Simulation summary

Task: estimate the HSE result for the cadmium gallium oxide Cd2Ga2O5 (R3m) (+3.6% [0001]/[11-20] shear strain).
Answer: calculated VBM–CBM gap 1.34 eV

Q: What does HSE give for In2Ga2N3As (R3m)?
A: The calculated VBM–CBM gap is 0.00 eV.

Q: What does r2SCAN+rVV10 give for CuPd4In (Cmmm)?
A: The calculated VBM–CBM gap is 0.00 eV.

Task: estimate the TASK result for In4NAs2Sb (R3m) (-1% [0001] uniaxial strain).
Answer: calculated VBM–CBM gap 0.00 eV

Q: What does r²SCAN give for ZrPo (P63/mmc)?
A: The calculated VBM–CBM gap is 0.00 eV.

Task: estimate the HSE12s result for Lu2Bi4O9 (C2) (on the lattice of La2Bi4O9).
Answer: calculated VBM–CBM gap 2.56 eV

Q: What does HSE give for Cs2BaPb2Te4 (C2/m)?
A: The calculated VBM–CBM gap is 1.37 eV.

Q: What does HISS give for intermetallic Sc2LiGa2 (P4/mbm)?
A: The calculated VBM–CBM gap is 0.00 eV.

Q: What does HSEsol give for intermetallic Ti3ZrRu4 (C2/m)?
A: The calculated VBM–CBM gap is 0.00 eV.

Task: estimate the HSE result for Al2PAs (R3m) (-1.6% equibiaxial strain in (10-10)).
Answer: calculated VBM–CBM gap 1.91 eV

Task: estimate the r2SCANh result for KCO2H (Cmcm) (-2% equibiaxial strain in (100)).
Answer: calculated VBM–CBM gap 5.85 eV

Q: What does HSE give for the cadmium gallium bismuth telluride CdGaBiTe (R3m) (at the lattice parameters of CdGaSbTe)?
A: The calculated VBM–CBM gap is 0.00 eV.